Compound & Case & Functional & Remark & Result \\
\hline
silicon dangling bond with two N neighbors and one O neighbor, near the interface between Si(001) and Si$_{4}$O$_{5}$N$_{2}$ & 1.9 Å into the amorphous Si4O5N2 from interface 1, total charge 0, reaction: Si-Cl + H2O → Si-OH + HCl & RPBE & one path at one site in one model; more than one step, with one saddle converged; not checked against measurements & transition state (TS) energy with the non-interacting neutral passivated defect and H$_{2}$O gas molecule as the reference 1.96 eV \\
SiO$_{2}$/Si$_{0.5}$Ge$_{0.5}$(001) interface with the Si$_{0.5}$Ge$_{0.5}$ strained to Si & Si dangling bond (backed by two Si and one Ge, a centre of the Pb family) near the interface, 0.9 Å into the Si0.5Ge0.5 from interface 1, total charge 0, reaction: Si-H + H2O → Si-OH + H2 & HSE & one path at one site in one model; not checked against measurements & transition state (TS) energy with the non-interacting neutral passivated defect and H$_{2}$O gas molecule as the reference 1.64 eV; ΔE of the final state (reference: passivated site alone at q = 0 and free H$_{2}$O) -0.19 eV \\